With rev-vdW-DF2, we obtain for the reaction CH3C(C)CC(CH)CH3* → CH3C(C)CH* + CH3CC* on Ru(10-11) (remark: this method missed its lab check) an Ea from the adsorbed reactant of 0.79 eV.

With r2SCAN+rVV10//rev-vdW-DF2, we obtain for the decomposition of surface-bound CH3CH2CH2C to surface-bound CH3CH2CHC and hydrogen adatom on W(110) (remark: the same calculation in rev-vdW-DF2 missed its lab check) an Ea from the adsorbed reactant of 0.45 eV.

With RPBE//rev-vdW-DF2, we obtain for the decomposition of surface-bound Rh(CH3C(O)CHC(CH2)O)(acac) to adsorbed rhodium mono(acetylacetonate) and adsorbed CH3C(O)CHC(CH2)O on the rhodium (211) surface (acac: acetylacetonate) an Ea from the adsorbed reactant of 0.96 eV.

Calculations on the reaction Al(acac)(CH3)* → Al(acac)* + CH3* on Al/Co-terminated CoAl(110) (acac: acetylacetonate) with r2SCAN+rVV10//rev-vdW-DF2 (remark: the same calculation in rev-vdW-DF2 missed its lab check; the program warned about an electronic state; the slab's lower magnetic state isn't used) yield an Ea from the adsorbed reactant of 0.52 eV.

Calculations on the reaction COOH* → CO2* + H* on Si-terminated C49-TiSi2(021) (axes a < c < b) with RPBE//rev-vdW-DF2 yield an Ea from the adsorbed reactant of 0.97 eV.

With r2SCAN+rVV10//rev-vdW-DF2, we obtain for cleavage of chlorine from surface-bound Al(CH3)Cl2, with Al(CH3)Cl and Cl both staying adsorbed, on Al3Ta(110) terminated by aluminum (remark: the same calculation in rev-vdW-DF2 missed its lab check) an Ea from the adsorbed reactant of 0.59 eV and an apparent activation energy relative to the gas-phase reactant of -1.56 eV.

Calculations on the reaction BHI* → BI* + H* on Mo(110) with r2SCAN+rVV10//rev-vdW-DF2 (remark: the same calculation in rev-vdW-DF2 missed its lab check; the barrier may be far too high, as the path may not begin at the reactant's lowest pose; only an estimate, as no saddle converged) yield an Ea from the adsorbed reactant of 0.33 eV.

With r2SCAN+rVV10//rev-vdW-DF2, we obtain for cleavage of oxygen from surface-bound CO2, with CO and O both staying adsorbed, on Mo3Si(110) terminated by silicon (remark: the same calculation in rev-vdW-DF2 missed its lab check) an Ea from the adsorbed reactant of 0.41 eV and an apparent activation energy relative to the gas-phase reactant of -0.07 eV.

With rev-vdW-DF2, we obtain for cleavage of hydrogen from surface-bound Ti(CH3)2, with Ti(CH2)(CH3) and H both staying adsorbed, on Al3Ti(110) terminated by aluminum (remark: this method missed its lab check; the barrier may be too low, as DFT didn't follow the whole path) an Ea from the adsorbed reactant of 0.75 eV.

With rev-vdW-DF2, we obtain for the reaction cyclo[C(CH2CH3)(SiCl)CHCHCHCH]* → cyclo[C(CH2CH3)(Si)CHCHCHCH]* + Cl* on Ni/Si-terminated NiSi(010) (axes b < a < c) (remark: this method missed its lab check) an Ea from the adsorbed reactant of 0.29 eV.

With rev-vdW-DF2, we obtain for C-N bond scission in adsorbed CN to give C* + N* on Al/Sc-terminated Al3Sc(111) (remark: this method missed its lab check; the surface itself rearranges) an Ea from the adsorbed reactant of 0.72 eV.

With rev-vdW-DF2, we obtain for MoCl4* → MoCl3* + Cl* on the Si-terminated (10-11) surface of hexagonal MoSi2 (remark: this method missed its lab check; the surface itself rearranges; the barrier may be too low, as DFT didn't follow the whole path) an Ea from the adsorbed reactant of 0.07 eV and an apparent activation energy relative to the gas-phase reactant of -2.46 eV.

Calculations on c-C5H5(a) → c-[CCHCHCHCH](a) + H(a) on Ir(211) with optB88-vdW//rev-vdW-DF2 (remark: the same calculation in rev-vdW-DF2 missed its lab check) yield an Ea from the adsorbed reactant of 1.30 eV.

Calculations on the reaction Ti(N(CH3)2)2(NH2)* → Ti(HN(CH3)2)(N(CH3)2)(NH)* on N/Ti-terminated TiN(100) with r2SCAN+rVV10//rev-vdW-DF2 (remark: the same calculation in rev-vdW-DF2 missed its lab check) yield an Ea from the adsorbed reactant of 1.43 eV.

Calculations on Mo(NH2)Br2* → Mo(HBr)(NH)Br* on the Mo/N-terminated β-Mo2N(001) surface with r2SCAN+rVV10//rev-vdW-DF2 (remark: the same calculation in rev-vdW-DF2 missed its lab check; only an estimate, as no saddle converged) yield an Ea from the adsorbed reactant of 2.36 eV.

Calculations on surface decomposition of CH2NH2* to CHNH2* + H* on the Al termination of θ-CuAl2(001) with optB88-vdW//rev-vdW-DF2 (remark: the same calculation in rev-vdW-DF2 missed its lab check) yield an Ea from the adsorbed reactant of 1.50 eV.

With rev-vdW-DF2, we obtain for the reaction chd* → cyclo[CH2CHCHCHCHCH]* + H* on Al-terminated RuAl(100) (chd: 1,3-cyclohexadiene) (remark: this method missed its lab check; the program warned about an electronic state) an Ea from the adsorbed reactant of 1.09 eV and an apparent activation energy relative to the gas-phase reactant of -0.66 eV.

Calculations on cleavage of hydrogen from surface-bound N(CH3)2, with CH3NCH2 and H both staying adsorbed, on NiSi2(111) terminated by silicon with r2SCAN+rVV10//rev-vdW-DF2 (remark: the same calculation in rev-vdW-DF2 missed its lab check) yield an Ea from the adsorbed reactant of 1.00 eV.

With optB88-vdW//rev-vdW-DF2, we obtain for the elementary step SiI2OCH(CH2N(CH3)2)(CH3)* → SiIOCH(CH2N(CH3)2)(CH3)* + I* on the nickel-terminated (100) surface of δ-Ni2Si (lattice parameters b < a < c) (remark: the same calculation in rev-vdW-DF2 missed its lab check) an Ea from the adsorbed reactant of 0.12 eV.

Calculations on the reaction Ti(CH3CH(CH3)O)* → Ti* + CH3CH(CH3)O* on Al-terminated γ-TiAl(110) with r2SCAN+rVV10//rev-vdW-DF2 (remark: the same calculation in rev-vdW-DF2 missed its lab check; the energy of spin polarization is rev-vdW-DF2's; the slab's lower magnetic state isn't used) yield an Ea from the adsorbed reactant of 1.18 eV.